DFT-r2SCAN run on SrTaON2 (space group C2/m) finished: volume = 16 Å³/atom
r2SCAN+rVV10 run on RbEuSb (space group P4/nmm), 121Sb Mössbauer effect finished: Sb Mössbauer isomer shift with respect to InSb = 1.21 mm/s, antimony nuclear quadrupole coupling e²Qq = -2.29 mm/s, antimony electric field gradient (Vzz) = 5.23 ×10²¹ V/m², asymmetry parameter η of the Sb EFG tensor = 0.00
DFT-r2SCAN run on EuAl2S4 (space group Cccm) finished: europium electric field gradient (Vzz) = 7.51 ×10²¹ V/m², asymmetry parameter η of the Eu EFG tensor = 0.40, magnitude of the Eu quadrupole coupling constant = 164 MHz, maximum europium nuclear quadrupole resonance (NQR) frequency = 47.8 MHz, aluminum electric field gradient (Vzz) = -1.31 ×10²¹ V/m², asymmetry parameter η of the Al EFG tensor = 0.27
DFT-r2SCAN run on NbIr3Ga2 (space group P4/mmm) finished: lightness in the CIE L*a*b* color space = 79, a* coordinate in CIELAB color space = -5, b* (CIELAB color) = 9, colour coordinate C* (CIELAB) = 10